First-principles data

Compound, System, Method, Remark, Electric quadrupole coupling constant C_Q of the O-17 nucleus [MHz]
amorphous InGaZnO4 (cooled at 270 K/ps), "O atom (bonded to 2 In and 1 Ga; 3.21 Å from the defect) at interstitial H (charge -1; as H on metal; nearest metals Ga at 1.7 Å, Zn at 1.8 Å, Zn at 2.6 Å, In at 3.0 Å and Ga at 3.1 Å)", LAK on r2SCAN geometries, such values missed their lab check; a learned potential made the glass; usually not the lowest form at this charge, 4.80